Crystal & Symmetry & Functional & Atomic volume [Å³/atom] \\
\hline
2H-SnS₂ & No. 164 & r2SCAN+rVV10 & 23.0 \\